formula & symmetry & theory & bulk modulus K [GPa] \\
\hline
Ti₃Ru₃Ge₂Si & P-62m, #189 & DFT-r2SCAN & 204 \\
D019 ZrNi₃ & P6₃/mmc, #194 & DFT-PBE & 173 \\